Simulation summary

Q: What does r²SCAN give for TiOsZnSn (space group F-43m)?
A: The total magnetic moment per atom is 0.00 μB/atom.

Task: estimate the PBE result for K1 N1 O3 Si2 (space group Ama2, #40).
Answer: total magnetic moment per atom 0.00 μB/atom

Q: What does r2SCAN0 give for Na₂CaBe₂F₈ (sodium calcium beryllium fluoride) (space group C2/c, #15)?
A: The total magnetic moment per atom is 0.00 μB/atom.

Task: estimate the r2SCANh result for orthorhombic perovskite iron(II) titanate.
Answer: total magnetic moment per atom 0.00 μB/atom

Task: estimate the r2SCAN+U+rVV10 result for CsMn₄Cl₉ (cesium manganese chloride) (space group I4₁/a, #88).
Answer: total magnetic moment per atom 0.00 μB/atom

Task: estimate the r²SCAN result for Ba6 Fe3 Ge5 Po5 (space group R3̄m, #166) (remark: the magnetic order is undecided).
Answer: total magnetic moment per atom 0.40 μB/atom

Q: What does r2SCAN+rVV10 give for NaTl2O2Cl3 (space group Pmmn)?
A: The total magnetic moment per atom is 0.00 μB/atom.

Task: estimate the r²SCAN result for NaCu₃TiS₄ (sodium copper titanium sulfide) (space group P4̄3m, #215).
Answer: total magnetic moment per atom 0.00 μB/atom